First-principles data

Cr2TiO5 (#63), at 300 K / r²SCAN+U / lattice thermal conductivity 30 W/(m K) / isotopically pure lattice thermal conductivity 31 W/(m K) / lattice thermal conductivity in 100 nm grains 14 W/(m K) / lattice thermal diffusivity 11 mm²/s / isochoric heat capacity 2.69 MJ/(m³ K) / heat capacity weighted anharmonic linewidth percent of frequency 0.92
BaYF5 (C2/c), at 300 K / r2SCAN / lattice thermal conductivity (a) 2.8 W/(m K) / lattice thermal conductivity (b) 1.6 W/(m K) / lattice thermal conductivity (c) 2.6 W/(m K)
AgPtO2 (#10), at 300 K / r2SCAN / lattice thermal conductivity 9.5 W/(m K) / isotopically pure lattice thermal conductivity 9.6 W/(m K) / lattice thermal conductivity in 100 nm grains 7.5 W/(m K) / lattice thermal diffusivity 3.9 mm²/s / isochoric heat capacity 2.41 MJ/(m³ K) / heat capacity weighted anharmonic linewidth percent of frequency 3.9
CoCr(BO3)2 (#148), at 300 K / r²SCAN+U / lattice thermal conductivity (a) 49 W/(m K) / lattice thermal conductivity (b) 49 W/(m K) / lattice thermal conductivity (c) 42 W/(m K)
LiMgAlH6 (#150), at 300 K / r2SCAN / lattice thermal conductivity (a) 10 W/(m K) / lattice thermal conductivity (b) 10 W/(m K) / lattice thermal conductivity (c) 12 W/(m K)
Co2(TeO3)F2 (Pnma), at 300 K / r²SCAN+U / lattice thermal conductivity 4.2 W/(m K) / isotopically pure lattice thermal conductivity 4.2 W/(m K) / lattice thermal conductivity in 100 nm grains 3.1 W/(m K) / lattice thermal diffusivity 1.6 mm²/s / isochoric heat capacity 2.69 MJ/(m³ K) / heat capacity weighted anharmonic linewidth percent of frequency 2.3
BiTiNbO6 (#1), at 300 K / r2SCAN / lattice thermal conductivity (a) 2.2 W/(m K) / lattice thermal conductivity (b) 2.0 W/(m K) / lattice thermal conductivity (c) 2.8 W/(m K)
Sr4Se3S (R-3m), at 300 K / r²SCAN+rVV10 / lattice thermal conductivity (a) 9.1 W/(m K) / lattice thermal conductivity (b) 9.1 W/(m K) / lattice thermal conductivity (c) 8.3 W/(m K)
Mn3Ni2 (#123), at 600 K / r2SCAN (remark: metallic, and in good metals electrons carry most of the heat; the lattice part leaves out scattering by electrons, so may be too high) / lattice thermal conductivity 6.4 W/(m K) / isotopically pure lattice thermal conductivity 6.5 W/(m K) / lattice thermal conductivity in 100 nm grains 5.6 W/(m K) / lattice thermal diffusivity 2.0 mm²/s / isochoric heat capacity 3.15 MJ/(m³ K) / heat capacity weighted anharmonic linewidth percent of frequency 1.6
Bi2FeAlO6 (#146), at 300 K / r²SCAN+U / lattice thermal conductivity 3.4 W/(m K) / isotopically pure lattice thermal conductivity 3.4 W/(m K) / lattice thermal conductivity in 100 nm grains 2.3 W/(m K) / lattice thermal diffusivity 1.2 mm²/s / isochoric heat capacity 2.77 MJ/(m³ K) / heat capacity weighted anharmonic linewidth percent of frequency 4.2
RbCaAs (P4/nmm), at 300 K / r²SCAN+rVV10 / lattice thermal conductivity (a) 2.2 W/(m K) / lattice thermal conductivity (b) 2.2 W/(m K) / lattice thermal conductivity (c) 1.1 W/(m K)
ZrTe3 (P21/m), at 600 K / r²SCAN+rVV10 (remark: metallic, and in good metals electrons carry most of the heat; by PBEsol + spin-orbit coupling, their part is 18 W/(m K) at 300 K; the lattice part leaves out scattering by electrons, so may be too high) / lattice thermal conductivity 2.0 W/(m K) / isotopically pure lattice thermal conductivity 2.0 W/(m K) / lattice thermal conductivity in 100 nm grains 1.6 W/(m K) / lattice thermal diffusivity 1.4 mm²/s / isochoric heat capacity 1.39 MJ/(m³ K) / heat capacity weighted anharmonic linewidth percent of frequency 4.3